{"compound": "TiHf2PtSe8", "space_group": "P2/m", "method": "r2SCAN-L", "remark": "doubtful: it includes the strain energy of another functional's geometry", "energy of mixing from TiPt3Se8 and TiHf3Se8 in the P2/m structure [meV/atom]": 25.94}